Calculated properties

According to HSE06 on r2SCAN geometries, an O atom (bonded to 4 In at 2.09 to 2.20 Å) in InGaZnO4 in the amorphous state (defect-free, quenched sample 2) (remark: such values missed their lab check; a learned potential made the glass) has a ¹⁷O quadrupole coupling C_Q (eQV_zz/h) of -1.79 MHz.